Simulation summary

optB86b-vdW gives an α-In2Se3-type In2S3 bilayer with the fourfold sides facing outward, sliding AbBcA BaCcB → AbBcA CbAaC (sites lettered from the bottom, anions in capitals) (remark: not checked against measurements; a layer's own planes slip at some shifts, so it may keep its form only by symmetry) a maximum shear stress along the interlayer sliding path of 391 MPa.
r2SCAN+rVV10 gives a bilayer of GaSe-type Ga2SSe (S-Ga-Ga-Se from the bottom) on H-MoTe2 sliding from AbA BaaB to AbA CbbC stacking (sites lettered from the bottom, anions in capitals, strained to a common lattice) (remark: not checked against measurements; the shear stress is rough) a peak interlayer shear stress (out of AbA BaaB stacking) of 372 MPa.
r2SCAN+rVV10 gives a parallel bilayer of CdI2-type ZnBr2 sliding from AbC AbC to AbC BcA stacking (sites lettered from the bottom, anions in capitals) (remark: not checked against measurements; rough, as the fitted sliding curve is poor; the shear stress is rough) a τ_max for interlayer sliding out of AbC AbC stacking of 216 MPa.
DFT-LDA predicts that a bilayer of MoSiGeN4 (N-Si-N-Mo-N-Ge-N from the bottom) on MoSi2N4 sliding from AbBcBbA BcCaCcB to AbBcBbA CaAbAaC stacking (sites lettered from the bottom, anions in capitals, strained to a common lattice) (remark: not checked against measurements) has a peak interlayer shear stress (out of AbBcBbA BcCaCcB stacking) of 437 MPa.
DFT-LDA predicts that an antiparallel heterobilayer of MgCl2 on ZrS2 undergoing interlayer sliding from AbC AcB to AbC BaC (sites lettered from the bottom, anions in capitals, strained to a common lattice) (remark: not checked against measurements) has a maximum interlayer shear stress for sliding out of AbC AcB stacking of 321 MPa.